r2SCAN run on interstitial O in a-InGaZnO4 cooled at a rate of 270 K ps⁻¹, charge 0, as a peroxide ion, with O bonded to Zn at 1.91 Å, Ga at 2.05 Å, and O bonded to Ga at 1.98 Å, Zn at 1.99 Å (remark: a learned potential made the glass) finished: O-O bond length = 1.501 Å, highest harmonic wavenumber of the defect's atoms, with the host held = 849 cm-1, mean Bader charge of that O = -0.70 e